DFT results

EuCdGeS4 in Ama2; HSE (remark: in its own antiferromagnetic order); net moment: 0.00 μB per atom